Calculated properties

Zn6S5Se [Pm], neutral S interstitial, 24-atom cell, from the pure elements; mBEEF (remark: doubtful: it includes the strain energy of another functional's geometry); defect formation energy: 2.66 eV
orthorhombic Ga4SSe3 [Pmn21, #31], neutral gallium monovacancy (V_Ga) (site 4 of 4), 32-atom supercell, elemental reference states; PBEsol+D3(BJ) (remark: doubtful: it includes the strain energy of another functional's geometry); defect formation energy: 2.65 eV